OH/H-terminated GaN(10-10) (one OH on each top-layer Ga, one H on each top-layer N), surface Ga atom (bonded to O and 3 N; 1.7 Å below the surface's top heavy atom; one of 6 alike) | r2SCAN on r2SCAN+rVV10 geometries | ground-state q_Bader(Ga): 1.70 e | Bader charge of Ga with the core hole (hole charge included): 2.05 e
InGaZnO4 (space group P2/m), vacancy of O, Ga and Zn ordered in rows, charge 0, on the O site with 2 Ga at 1.88 to 2.15 Å and 2 Zn at 1.97 Å | DFT (r2SCAN) (remark: the vacancy's electrons may be shared out unevenly) | Ga Bader charge (one atom, 1.6 Å from the defect center): 1.30 e | mean QTAIM charge q(Zn) of 2 atoms 1.7 Å from the centre of the defect: 1.02 e | Ga Bader charge (one atom, 2.4 Å from the defect center): 1.87 e | O Bader charge (one atom, 2.5 Å from the defect center): -1.30 e | mean QTAIM charge q(O) of 2 atoms 2.6 Å from the centre of the defect: -1.30 e | O Bader charge (one atom, 2.9 Å from the defect center): -1.29 e